{"compound": "Ir4YB4", "space_group": "P42/n, No. 86", "system": "r2SCAN structure", "method": "r²SCAN + SOC + Boltzmann transport with a constant relaxation time", "remark": "the same calculation in r2SCAN missed its lab check on Hall coefficients for a constant mean free path; so anisotropic that a polycrystal's value can lie far from the mean", "ordinary weak-field Hall coefficient at 295 K (negative if electron-like) (field along a) [×10⁻¹⁰ m³/C]": 4.02, "ordinary weak-field Hall coefficient at 295 K (negative if electron-like) (field along c) [×10⁻¹⁰ m³/C]": 9.33, "ordinary weak-field Hall coefficient at 295 K (negative if electron-like) (averaged over directions) [×10⁻¹⁰ m³/C]": 5.79}
{"compound": "CaHg2", "space_group": "P6/mmm", "system": "r2SCAN structure", "method": "HSE06 + Boltzmann transport with a constant mean free path", "remark": "the same calculation in r2SCAN missed its lab check", "ordinary weak-field Hall coefficient at 295 K (negative if electron-like) (field along a) [×10⁻¹⁰ m³/C]": 0.459, "ordinary weak-field Hall coefficient at 295 K (negative if electron-like) (field along c) [×10⁻¹⁰ m³/C]": 7.98, "ordinary weak-field Hall coefficient at 295 K (negative if electron-like) (averaged over directions) [×10⁻¹⁰ m³/C]": 2.96}
{"compound": "Li2IrGa", "space_group": "F-43m", "system": "r2SCAN structure", "method": "r²SCAN + Boltzmann transport with a constant mean free path", "remark": "this method missed its lab check; the mean Hall coefficient's sign depends on the scattering that is assumed; the bands' parts of the mean Hall coefficient nearly cancel, so unequal scattering could change even its sign", "ordinary weak-field Hall coefficient at 295 K (negative if electron-like) [×10⁻¹⁰ m³/C]": -0.456}
{"compound": "OsYB4", "space_group": "Pbam, No. 55", "system": "r2SCAN structure, axes c < a < b", "method": "PBEsol + Boltzmann transport with a constant relaxation time", "remark": "the same calculation in r2SCAN missed its lab check on Hall coefficients for a constant mean free path", "ordinary weak-field Hall coefficient at 295 K (negative if electron-like) (field along a) [×10⁻¹⁰ m³/C]": -5.20, "ordinary weak-field Hall coefficient at 295 K (negative if electron-like) (field along b) [×10⁻¹⁰ m³/C]": -5.76, "ordinary weak-field Hall coefficient at 295 K (negative if electron-like) (field along c) [×10⁻¹⁰ m³/C]": -14.4, "ordinary weak-field Hall coefficient at 295 K (negative if electron-like) (averaged over directions) [×10⁻¹⁰ m³/C]": -8.45}
{"compound": "Ga4NiLu", "space_group": "Cmcm, No. 63", "system": "r2SCAN structure, axes a < c < b", "method": "PBEsol + Boltzmann transport with a constant relaxation time", "remark": "the same calculation in r2SCAN missed its lab check on Hall coefficients for a constant mean free path; so anisotropic that a polycrystal's value can lie far from the mean", "ordinary weak-field Hall coefficient at 295 K (negative if electron-like) (field along a) [×10⁻¹⁰ m³/C]": 1.34, "ordinary weak-field Hall coefficient at 295 K (negative if electron-like) (field along b) [×10⁻¹⁰ m³/C]": 2.37, "ordinary weak-field Hall coefficient at 295 K (negative if electron-like) (field along c) [×10⁻¹⁰ m³/C]": 0.760, "ordinary weak-field Hall coefficient at 295 K (negative if electron-like) (averaged over directions) [×10⁻¹⁰ m³/C]": 1.49}
{"compound": "antiperovskite Sc3InC", "space_group": "Pm-3m", "system": "r2SCAN structure", "method": "HSE06 + Boltzmann transport with a constant mean free path", "remark": "the same calculation in r2SCAN missed its lab check; its Fermi surface is small, so slight doping could change this greatly", "ordinary weak-field Hall coefficient at 295 K (negative if electron-like) [×10⁻¹⁰ m³/C]": -164}
{"compound": "La4As3", "space_group": "I-43d, No. 220", "system": "r2SCAN structure", "method": "LAK + Boltzmann transport with a constant mean free path", "remark": "the same calculation in r2SCAN missed its lab check; without dispersion, so weakly bound layers or chains may lie too far apart; the mean Hall coefficient's sign depends on the scattering that is assumed", "ordinary weak-field Hall coefficient at 295 K (negative if electron-like) [×10⁻¹⁰ m³/C]": -1.22}
{"compound": "Nb2CP", "space_group": "P63/mmc, No. 194", "system": "r2SCAN structure", "method": "HSE06 + Boltzmann transport with a constant mean free path", "remark": "the same calculation in r2SCAN missed its lab check", "ordinary weak-field Hall coefficient at 295 K (negative if electron-like) (field along a) [×10⁻¹⁰ m³/C]": -1.06, "ordinary weak-field Hall coefficient at 295 K (negative if electron-like) (field along c) [×10⁻¹⁰ m³/C]": -1.18, "ordinary weak-field Hall coefficient at 295 K (negative if electron-like) (averaged over directions) [×10⁻¹⁰ m³/C]": -1.10}
{"compound": "La3Sn7", "space_group": "Cmmm", "system": "r2SCAN structure, axes a < c < b", "method": "HSE06 + Boltzmann transport with a constant mean free path", "remark": "the same calculation in r2SCAN missed its lab check", "ordinary weak-field Hall coefficient at 295 K (negative if electron-like) (field along a) [×10⁻¹⁰ m³/C]": 3.91, "ordinary weak-field Hall coefficient at 295 K (negative if electron-like) (field along b) [×10⁻¹⁰ m³/C]": -6.84, "ordinary weak-field Hall coefficient at 295 K (negative if electron-like) (field along c) [×10⁻¹⁰ m³/C]": 10.5, "ordinary weak-field Hall coefficient at 295 K (negative if electron-like) (averaged over directions) [×10⁻¹⁰ m³/C]": 2.54}
{"compound": "Ru3La2Ge5", "space_group": "Ibam, No. 72", "system": "r2SCAN structure, axes c < a < b", "method": "LAK + Boltzmann transport with a constant mean free path", "remark": "the same calculation in r2SCAN missed its lab check; so anisotropic that a polycrystal's value can lie far from the mean", "ordinary weak-field Hall coefficient at 295 K (negative if electron-like) (field along a) [×10⁻¹⁰ m³/C]": 11.2, "ordinary weak-field Hall coefficient at 295 K (negative if electron-like) (field along b) [×10⁻¹⁰ m³/C]": 63.3, "ordinary weak-field Hall coefficient at 295 K (negative if electron-like) (field along c) [×10⁻¹⁰ m³/C]": -0.974, "ordinary weak-field Hall coefficient at 295 K (negative if electron-like) (averaged over directions) [×10⁻¹⁰ m³/C]": 24.5}
{"compound": "Ba3Al2Ge2", "space_group": "Immm", "system": "r2SCAN structure, axes a < b < c", "method": "PBEsol + Boltzmann transport with a constant mean free path", "remark": "the same calculation in r2SCAN missed its lab check; a component's sign depends on the scattering that is assumed; so anisotropic that a polycrystal's value can lie far from the mean", "ordinary weak-field Hall coefficient at 295 K (negative if electron-like) (field along a) [×10⁻¹⁰ m³/C]": 31.5, "ordinary weak-field Hall coefficient at 295 K (negative if electron-like) (field along b) [×10⁻¹⁰ m³/C]": -1.52, "ordinary weak-field Hall coefficient at 295 K (negative if electron-like) (field along c) [×10⁻¹⁰ m³/C]": 1.85, "ordinary weak-field Hall coefficient at 295 K (negative if electron-like) (averaged over directions) [×10⁻¹⁰ m³/C]": 10.6}
{"compound": "Zn5Rb2Sb4", "space_group": "Cmcm, No. 63", "system": "r2SCAN structure, axes b < a < c", "method": "r²SCAN + Boltzmann transport with a constant relaxation time", "remark": "this method missed its lab check on Hall coefficients for a constant mean free path; without dispersion, so weakly bound layers or chains may lie too far apart; its Fermi surface is small, so slight doping could change this greatly; it has a gap, or nearly one, in some functional, so may be no metal; a component's sign depends on the scattering that is assumed; so anisotropic that a polycrystal's value can lie far from the mean", "ordinary weak-field Hall coefficient at 295 K (negative if electron-like) (field along a) [×10⁻¹⁰ m³/C]": -1650, "ordinary weak-field Hall coefficient at 295 K (negative if electron-like) (field along b) [×10⁻¹⁰ m³/C]": -1210, "ordinary weak-field Hall coefficient at 295 K (negative if electron-like) (field along c) [×10⁻¹⁰ m³/C]": -1060, "ordinary weak-field Hall coefficient at 295 K (negative if electron-like) (averaged over directions) [×10⁻¹⁰ m³/C]": -1310}
{"compound": "Ni4ZrP2", "space_group": "P42/mnm, No. 136", "system": "r2SCAN structure", "method": "HSE06 + Boltzmann transport with a constant relaxation time", "remark": "the same calculation in r2SCAN missed its lab check on Hall coefficients for a constant mean free path", "ordinary weak-field Hall coefficient at 295 K (negative if electron-like) (field along a) [×10⁻¹⁰ m³/C]": 1.36, "ordinary weak-field Hall coefficient at 295 K (negative if electron-like) (field along c) [×10⁻¹⁰ m³/C]": 2.65, "ordinary weak-field Hall coefficient at 295 K (negative if electron-like) (averaged over directions) [×10⁻¹⁰ m³/C]": 1.79}
{"compound": "BaPdSb2", "space_group": "Cmcm", "system": "r2SCAN structure, axes a < c < b", "method": "LAK + Boltzmann transport with a constant relaxation time", "remark": "the same calculation in r2SCAN missed its lab check on Hall coefficients for a constant mean free path; without dispersion, so weakly bound layers or chains may lie too far apart; so anisotropic that a polycrystal's value can lie far from the mean", "ordinary weak-field Hall coefficient at 295 K (negative if electron-like) (field along a) [×10⁻¹⁰ m³/C]": -6.74, "ordinary weak-field Hall coefficient at 295 K (negative if electron-like) (field along b) [×10⁻¹⁰ m³/C]": 2.67, "ordinary weak-field Hall coefficient at 295 K (negative if electron-like) (field along c) [×10⁻¹⁰ m³/C]": 10.7, "ordinary weak-field Hall coefficient at 295 K (negative if electron-like) (averaged over directions) [×10⁻¹⁰ m³/C]": 2.21}
{"compound": "β-Ni3Sb", "space_group": "Fm-3m, No. 225", "system": "r2SCAN structure", "method": "HSE06 + Boltzmann transport with a constant mean free path", "remark": "the same calculation in r2SCAN missed its lab check; the lattice has imaginary phonons at 295 K in one or more functionals", "ordinary weak-field Hall coefficient at 295 K (negative if electron-like) [×10⁻¹⁰ m³/C]": 0.155}
{"compound": "Bi3Rh", "space_group": "Pnma, No. 62", "system": "r2SCAN structure, axes b < a < c", "method": "r²SCAN + Boltzmann transport with a constant relaxation time", "remark": "this method missed its lab check on Hall coefficients for a constant mean free path; without dispersion, so weakly bound layers or chains may lie too far apart; the mean Hall coefficient's sign depends on the scattering that is assumed; so anisotropic that a polycrystal's value can lie far from the mean", "ordinary weak-field Hall coefficient at 295 K (negative if electron-like) (field along a) [×10⁻¹⁰ m³/C]": -2.60, "ordinary weak-field Hall coefficient at 295 K (negative if electron-like) (field along b) [×10⁻¹⁰ m³/C]": -0.254, "ordinary weak-field Hall coefficient at 295 K (negative if electron-like) (field along c) [×10⁻¹⁰ m³/C]": 1.92, "ordinary weak-field Hall coefficient at 295 K (negative if electron-like) (averaged over directions) [×10⁻¹⁰ m³/C]": -0.313}
{"compound": "InCa2N", "space_group": "Cmcm, No. 63", "system": "r2SCAN structure, axes a < c < b", "method": "PBEsol + Boltzmann transport with a constant relaxation time", "remark": "the same calculation in r2SCAN missed its lab check on Hall coefficients for a constant mean free path; so anisotropic that a polycrystal's value can lie far from the mean; numerically unsure, as it hardly conducts in one direction", "ordinary weak-field Hall coefficient at 295 K (negative if electron-like) (field along a) [×10⁻¹⁰ m³/C]": 4.26, "ordinary weak-field Hall coefficient at 295 K (negative if electron-like) (field along b) [×10⁻¹⁰ m³/C]": 4.62, "ordinary weak-field Hall coefficient at 295 K (negative if electron-like) (field along c) [×10⁻¹⁰ m³/C]": 0.157, "ordinary weak-field Hall coefficient at 295 K (negative if electron-like) (averaged over directions) [×10⁻¹⁰ m³/C]": 3.02}
{"compound": "CaGa2", "space_group": "P63/mmc", "system": "r2SCAN structure", "method": "r²SCAN + SOC + Boltzmann transport with a constant relaxation time", "remark": "the same calculation in r2SCAN missed its lab check on Hall coefficients for a constant mean free path; the mean Hall coefficient's sign depends on the scattering that is assumed", "ordinary weak-field Hall coefficient at 295 K (negative if electron-like) (field along a) [×10⁻¹⁰ m³/C]": 55.1, "ordinary weak-field Hall coefficient at 295 K (negative if electron-like) (field along c) [×10⁻¹⁰ m³/C]": 23.8, "ordinary weak-field Hall coefficient at 295 K (negative if electron-like) (averaged over directions) [×10⁻¹⁰ m³/C]": 44.6}
{"compound": "Sn3AuBa", "space_group": "I4mm, No. 107", "system": "r2SCAN structure", "method": "LAK + Boltzmann transport with a constant mean free path", "remark": "the same calculation in r2SCAN missed its lab check; so anisotropic that a polycrystal's value can lie far from the mean", "ordinary weak-field Hall coefficient at 295 K (negative if electron-like) (field along a) [×10⁻¹⁰ m³/C]": 14.5, "ordinary weak-field Hall coefficient at 295 K (negative if electron-like) (field along c) [×10⁻¹⁰ m³/C]": 8.89, "ordinary weak-field Hall coefficient at 295 K (negative if electron-like) (averaged over directions) [×10⁻¹⁰ m³/C]": 12.7}
{"compound": "SnLiS2", "space_group": "R-3m, No. 166", "system": "r2SCAN structure", "method": "r²SCAN + Boltzmann transport with a constant mean free path", "remark": "this method missed its lab check; the lattice has imaginary phonons at 295 K in one or more functionals; the mean Hall coefficient's sign depends on the scattering that is assumed", "ordinary weak-field Hall coefficient at 295 K (negative if electron-like) (field along a) [×10⁻¹⁰ m³/C]": 1.59, "ordinary weak-field Hall coefficient at 295 K (negative if electron-like) (field along c) [×10⁻¹⁰ m³/C]": -3.11, "ordinary weak-field Hall coefficient at 295 K (negative if electron-like) (averaged over directions) [×10⁻¹⁰ m³/C]": 0.022}
{"compound": "Hg11K3", "space_group": "Immm, No. 71", "system": "r2SCAN structure, axes a < b < c", "method": "PBEsol + Boltzmann transport with a constant mean free path", "remark": "the same calculation in r2SCAN missed its lab check; the mean Hall coefficient's sign depends on the scattering that is assumed", "ordinary weak-field Hall coefficient at 295 K (negative if electron-like) (field along a) [×10⁻¹⁰ m³/C]": -6.79, "ordinary weak-field Hall coefficient at 295 K (negative if electron-like) (field along b) [×10⁻¹⁰ m³/C]": 5.45, "ordinary weak-field Hall coefficient at 295 K (negative if electron-like) (field along c) [×10⁻¹⁰ m³/C]": 2.42, "ordinary weak-field Hall coefficient at 295 K (negative if electron-like) (averaged over directions) [×10⁻¹⁰ m³/C]": 0.361}
{"compound": "B1 hafnium monocarbide", "system": "r2SCAN structure", "method": "r²SCAN + Boltzmann transport with a constant relaxation time", "remark": "this method missed its lab check on Hall coefficients for a constant mean free path; the mean Hall coefficient's sign depends on the scattering that is assumed", "ordinary weak-field Hall coefficient at 295 K (negative if electron-like) [×10⁻¹⁰ m³/C]": -1.56}
{"compound": "Ni2BaGe2", "space_group": "I4/mmm, No. 139", "system": "r2SCAN structure", "method": "r²SCAN + Boltzmann transport with a constant mean free path", "remark": "this method missed its lab check; so anisotropic that a polycrystal's value can lie far from the mean", "ordinary weak-field Hall coefficient at 295 K (negative if electron-like) (field along a) [×10⁻¹⁰ m³/C]": 2.03, "ordinary weak-field Hall coefficient at 295 K (negative if electron-like) (field along c) [×10⁻¹⁰ m³/C]": 0.030, "ordinary weak-field Hall coefficient at 295 K (negative if electron-like) (averaged over directions) [×10⁻¹⁰ m³/C]": 1.36}
{"compound": "BaMo3Se3", "space_group": "P63/m", "system": "r2SCAN structure", "method": "HSE06 + Boltzmann transport with a constant relaxation time", "remark": "the same calculation in r2SCAN missed its lab check on Hall coefficients for a constant mean free path; the mean Hall coefficient's sign depends on the scattering that is assumed; may not be converged; so anisotropic that a polycrystal's value can lie far from the mean; numerically unsure, as it hardly conducts in one direction", "ordinary weak-field Hall coefficient at 295 K (negative if electron-like) (field along a) [×10⁻¹⁰ m³/C]": -3.58, "ordinary weak-field Hall coefficient at 295 K (negative if electron-like) (field along c) [×10⁻¹⁰ m³/C]": 50.2, "ordinary weak-field Hall coefficient at 295 K (negative if electron-like) (averaged over directions) [×10⁻¹⁰ m³/C]": 14.4}
{"compound": "CdAuCa", "space_group": "Pnma, No. 62", "system": "r2SCAN structure, axes b < a < c", "method": "HSE06 + Boltzmann transport with a constant mean free path", "remark": "the same calculation in r2SCAN missed its lab check; a component's sign depends on the scattering that is assumed", "ordinary weak-field Hall coefficient at 295 K (negative if electron-like) (field along a) [×10⁻¹⁰ m³/C]": 2.35, "ordinary weak-field Hall coefficient at 295 K (negative if electron-like) (field along b) [×10⁻¹⁰ m³/C]": -1.36, "ordinary weak-field Hall coefficient at 295 K (negative if electron-like) (field along c) [×10⁻¹⁰ m³/C]": 1.60, "ordinary weak-field Hall coefficient at 295 K (negative if electron-like) (averaged over directions) [×10⁻¹⁰ m³/C]": 0.864}
{"compound": "YAg2In", "space_group": "Fm-3m", "system": "r2SCAN structure", "method": "r²SCAN + Boltzmann transport with a constant relaxation time", "remark": "this method missed its lab check on Hall coefficients for a constant mean free path; the mean Hall coefficient's sign depends on the scattering that is assumed", "ordinary weak-field Hall coefficient at 295 K (negative if electron-like) [×10⁻¹⁰ m³/C]": -0.607}
{"compound": "BaIrP", "space_group": "P213", "system": "r2SCAN structure", "method": "LAK + Boltzmann transport with a constant mean free path", "remark": "the same calculation in r2SCAN missed its lab check", "ordinary weak-field Hall coefficient at 295 K (negative if electron-like) [×10⁻¹⁰ m³/C]": 9.59}
{"compound": "Ni2LaSi", "space_group": "R-3m, No. 166", "system": "r2SCAN structure", "method": "r²SCAN + SOC + Boltzmann transport with a constant relaxation time", "remark": "the same calculation in r2SCAN missed its lab check on Hall coefficients for a constant mean free path; so anisotropic that a polycrystal's value can lie far from the mean", "ordinary weak-field Hall coefficient at 295 K (negative if electron-like) (field along a) [×10⁻¹⁰ m³/C]": 1.76, "ordinary weak-field Hall coefficient at 295 K (negative if electron-like) (field along c) [×10⁻¹⁰ m³/C]": 3.00, "ordinary weak-field Hall coefficient at 295 K (negative if electron-like) (averaged over directions) [×10⁻¹⁰ m³/C]": 2.17}
{"compound": "Ti2ZrH4", "space_group": "Fd-3m, No. 227", "system": "r2SCAN structure", "method": "r²SCAN + SOC + Boltzmann transport with a constant mean free path", "remark": "the same calculation in r2SCAN missed its lab check; its Fermi surface is small, so slight doping could change this greatly", "ordinary weak-field Hall coefficient at 295 K (negative if electron-like) [×10⁻¹⁰ m³/C]": 96.2}
{"compound": "Sn5Rh6B2", "space_group": "P-62m, No. 189", "system": "r2SCAN structure", "method": "HSE06 + Boltzmann transport with a constant mean free path", "remark": "the same calculation in r2SCAN missed its lab check", "ordinary weak-field Hall coefficient at 295 K (negative if electron-like) (field along a) [×10⁻¹⁰ m³/C]": 2.68, "ordinary weak-field Hall coefficient at 295 K (negative if electron-like) (field along c) [×10⁻¹⁰ m³/C]": -2.15, "ordinary weak-field Hall coefficient at 295 K (negative if electron-like) (averaged over directions) [×10⁻¹⁰ m³/C]": 1.07}
{"compound": "Pt5CdAs", "space_group": "P4/mmm", "system": "r2SCAN structure", "method": "LAK + Boltzmann transport with a constant mean free path", "remark": "the same calculation in r2SCAN missed its lab check", "ordinary weak-field Hall coefficient at 295 K (negative if electron-like) (field along a) [×10⁻¹⁰ m³/C]": 6.22, "ordinary weak-field Hall coefficient at 295 K (negative if electron-like) (field along c) [×10⁻¹⁰ m³/C]": 3.57, "ordinary weak-field Hall coefficient at 295 K (negative if electron-like) (averaged over directions) [×10⁻¹⁰ m³/C]": 5.33}
{"compound": "RuYB2", "space_group": "Pnma, No. 62", "system": "r2SCAN structure, axes b < a < c", "method": "r²SCAN + Boltzmann transport with a constant relaxation time", "remark": "this method missed its lab check on Hall coefficients for a constant mean free path", "ordinary weak-field Hall coefficient at 295 K (negative if electron-like) (field along a) [×10⁻¹⁰ m³/C]": 5.46, "ordinary weak-field Hall coefficient at 295 K (negative if electron-like) (field along b) [×10⁻¹⁰ m³/C]": 6.59, "ordinary weak-field Hall coefficient at 295 K (negative if electron-like) (field along c) [×10⁻¹⁰ m³/C]": 5.27, "ordinary weak-field Hall coefficient at 295 K (negative if electron-like) (averaged over directions) [×10⁻¹⁰ m³/C]": 5.77}